Calculated properties

Compound & Space group & System & Theory & Result \\
\hline
orthorhombic Zr2NiSi & Pmma & - & vdW-DF2 & density of states within about 0.4 eV of the Fermi level 0.840 states/eV per atom \\
rhombohedral Sc8ZrP6 & R-3 & at 1.5 GPa & OFR2 & density of states within about 0.4 eV of the Fermi level 0.463 states/eV per atom \\
AlMo & R-3m & - & PBEsol & density of states within about 0.4 eV of the Fermi level 0.673 states/eV per atom; energy relative to the C2/m structure 136.5 meV/atom \\
orthorhombic Mn2FeAl5 & Amm2 & - & r2SCAN & density of states within about 0.4 eV of the Fermi level 0.412 states/eV per atom; spin polarisation near the Fermi level -21.44 %; largest spin moment on one atom 2.696 μB \\
hexagonal FeAl5 & P-62m & no spin & WC & density of states within about 0.4 eV of the Fermi level 0.495 states/eV per atom \\
trigonal ZrVN2 & P3m1 & - & rSCAN & density of states within about 0.4 eV of the Fermi level 0.583 states/eV per atom \\
Pt2NiPdSe8 & P-1 & - & SG4 & density of states within about 0.4 eV of the Fermi level 0.383 states/eV per atom \\
V5S4Se6 & P3m1 & -1.2% uniaxial strain along [1-100] & r2SCAN+D3(BJ) & density of states within about 0.4 eV of the Fermi level 0.629 states/eV per atom; energy relative to the unstrained cell 1.269 meV/atom; uniaxial stress, positive in tension -1.880 GPa \\
orthorhombic Mn5B6 & Cmmm & no spin & LDA & density of states within about 0.4 eV of the Fermi level 1.081 states/eV per atom \\
tetragonal V12Cu3Ni & I4/mmm & on the lattice of Ti12Cu3Ni & PBEsol & density of states within about 0.4 eV of the Fermi level 1.582 states/eV per atom \\
tetragonal Ti2TaSn & P42/mmc & - & PBEsol & density of states within about 0.4 eV of the Fermi level 1.391 states/eV per atom; highest zone-centre vibration of the computed cell 300.8 cm⁻¹ \\
Pt3PdSe8 & R-3m & - & r2SCAN+D3(BJ) & density of states within about 0.4 eV of the Fermi level 0.133 states/eV per atom \\
tetragonal FePt6Ni & P4/mmm & - & r2SCAN & density of states within about 0.4 eV of the Fermi level 0.995 states/eV per atom; spin polarisation near the Fermi level -21.18 %; largest spin moment on one atom 3.487 μB \\
Fe9Al2Ge & P-3m1 & - & PBEsol & density of states within about 0.4 eV of the Fermi level 0.697 states/eV per atom; spin polarisation near the Fermi level -32.55 %; largest spin moment on one atom 2.300 μB \\
tetragonal Au12In3Sn & P4/mmm & - & WC & density of states within about 0.4 eV of the Fermi level 0.350 states/eV per atom \\
monoclinic Ta2V2CrRh & Cm & - & mBEEF & density of states within about 0.4 eV of the Fermi level 0.723 states/eV per atom \\
orthorhombic NbSnS4 & Pmmn & - & r2SCAN & density of states within about 0.4 eV of the Fermi level 0.361 states/eV per atom \\
Hf7AlC2N2 & Pmm2 & +3% biaxial strain in the (001) plane & LDA & density of states within about 0.4 eV of the Fermi level 0.515 states/eV per atom \\
hexagonal NbCo2 & P63/mmc & -4.5% biaxial strain in the (10-10) plane & r2SCAN & density of states within about 0.4 eV of the Fermi level 1.127 states/eV per atom; spin polarisation near the Fermi level -12.08 %; largest spin moment on one atom 1.784 μB \\
monoclinic Mg2HgO3 & P2/m & on the lattice of Mg2CdO3 & PBEsol & density of states within about 0.4 eV of the Fermi level 0.127 states/eV per atom \\
orthorhombic Ba2SrY3Ag3Sn3 & Imm2 & - & LDA & density of states within about 0.4 eV of the Fermi level 0.597 states/eV per atom \\
Hf3Ta2WN6 & P3m1 & +3% uniaxial strain along [11-20] & optB88-vdW & density of states within about 0.4 eV of the Fermi level 0.337 states/eV per atom \\
tetragonal CuSn2O3 & P4mm & +1.5% uniaxial strain along [110], other dimensions held & LDA & density of states within about 0.4 eV of the Fermi level 0.344 states/eV per atom \\
monoclinic In3AlSb4 & C2/c & - & r2SCAN & density of states within about 0.4 eV of the Fermi level 0.498 states/eV per atom \\